Simulation summary

crystal; symmetry; theory; remark; result
Sr6SbP5; P31m; BLYP; doubtful: the gap is so narrow that the bands may be inverted; reciprocal of the direction-averaged inverse hole effective mass 0.596 m₀
Zn2CsI5; C2; AM05; doubtful; reciprocal of the direction-averaged inverse hole effective mass 1.014 m₀
MgK2Rb2P2; R-3m; r2SCAN meta-GGA; -; "reciprocal of the direction-averaged inverse hole effective mass 2.174 m₀; Hill-averaged shear modulus GH 7.13 GPa; VRH-averaged elastic modulus E 18.55 GPa; C11 27.42 GPa; C12 11.73 GPa"
Sr3TiSiO7; I4mm; HSEsol; doubtful; reciprocal of the direction-averaged inverse hole effective mass 5.120 m₀